Simulation summary

At the r2SCAN meta-GGA level, Ce-alloyed polar Pca2₁ Hf0.5Zr0.5O2 with Ce on 6.25% of cation sites (film orientation (001), biaxial strain +2%, one Hf15Zr15Ce2O64 SQS, switching path: uniform, via Pbcm, oxygen through the cation planes) (remark: the same calculation in r2SCAN+rVV10 missed its lab check; real films switch at far lower fields) shows an intrinsic Ec from the steepest slope of the path (forward) of 15.8 MV/cm and an intrinsic coercive field from the maximum slope of the switching path, backward of 15.7 MV/cm. At the r2SCAN+rVV10 level, Ti-alloyed polar Pca2₁ ZrO2 with Ti on 12.5% of cation sites (zero external stress, single Zr28Ti4O64 SQS cell, concerted ferroelectric switching via tetragonal geometry) (remark: this method missed its lab check; real films switch at far lower fields) shows an intrinsic Ec from the steepest slope of the path (forward) of 9.3 MV/cm and an intrinsic coercive field from the maximum slope of the switching path, backward of 10.5 MV/cm.